| Formula | Space group | Method | Calculated band gap [eV] |
|---|---|---|---|
| CaMg₁₄O₁₆Zn | P4/mmm, No. 123 | DFT (r2SCAN) | 4.54 |